DFT results

We ran PBEsol on a (110) slab of CuKH2 in No. 12 (8.3 Å thick film) and found that its conduction band minimum below the vacuum level is 1.71 eV.

We ran PBEsol on a (010) slab of BiSO3F in No. 11 (10.6 Å thick film) and found that its conduction band minimum below the vacuum level is 3.47 eV.

When a 2D sheet of RhBr3 in No. 12 (4-layer) is calculated with rVV10, the conduction band minimum below the vacuum level is 5.07 eV.

We ran PBEsol on the (11-20) surface of CsNaPH in P3m1 (15.2 Å film) and found that its conduction band minimum below the vacuum level is 2.04 eV.

When a (100) slab of GaZn2NO2 in No. 36 (9.6 Å thick film) is calculated with LDA, the conduction band minimum below the vacuum level is 4.47 eV.

When a sheet of WReS4 in P-1 (1 layer) is calculated with rev-vdW-DF2, the conduction band minimum below the vacuum level is 5.77 eV.

When the (010) surface of MgPb2SnSe4 in C2/m (10.4 Å film) is calculated with HSE06, the conduction band minimum below the vacuum level is 3.96 eV.

When a (010) slab of Al2GaN3 in No. 9 (14.1 Å thick film) is calculated with r²SCAN+rVV10+SOC, the conduction band minimum below the vacuum level is 3.08 eV.

When the (101) surface of Rb2ZrCl4Br2 in I4/m (11.9 Å film) is calculated with PBEsol, the conduction band minimum below the vacuum level is 3.43 eV.

When a (010) slab of Zn3Hg2Se4Te in No. 44 (8.4 Å thick film) is calculated with r2SCAN, the conduction band minimum below the vacuum level is 4.22 eV.

We ran HSE06 on the (100) surface of Cs2CaCl2I2 in I4/mmm (13.5 Å film) and found that its conduction band minimum below the vacuum level is 1.33 eV.

When a (010) slab of ordered K0.6Na0.4I in No. 71 (6.8 Å thick film) is calculated with r²SCAN+D3(BJ)-ATM, the conduction band minimum below the vacuum level is 1.37 eV.